{"compound": "bare (100)-oriented TiN relative to amorphous Si3N4 with surface group densities of 4.3 nm⁻² for NH2 and 4.3 nm⁻² for NH", "system": "initial uptake of bis(cyclopentadienyl)ruthenium after the inhibitor ethanol (100 Pa; a layer with a one-molecule gap in each cell wherever it stays), gas-phase precursor at a pressure of 10 Pa", "method": "transition-state theory on r2SCAN+rVV10 (no better than guessing on published processes)", "remark": "this method missed its lab check on sticking probabilities; first steps on ideal surfaces, not a film's selectivity; one patch of a glass that a learned potential made; the limits are for a further step that takes 1 s or no time; the slab has a lower form; this approach missed its lab check on selectivity; uptake on Si3N4 is rough; uptake on TiN(100) may be too low", "lower-bound estimate of the decadic logarithm of the uptake-rate ratio of TiN(100) to Si3N4 at 150 °C": -8.3, "lower-bound estimate of the decadic logarithm of the uptake-rate ratio of TiN(100) to Si3N4 at 250 °C": -9.0, "lower-bound estimate of the decadic logarithm of the uptake-rate ratio of TiN(100) to Si3N4 at 350 °C": -9.4, "upper limit of log10 of the uptake rate on TiN(100) over that on Si3N4 at 150 °C": 2.7, "upper limit of log10 of the uptake rate on TiN(100) over that on Si3N4 at 250 °C": 2.3, "upper limit of log10 of the uptake rate on TiN(100) over that on Si3N4 at 350 °C": 2.1}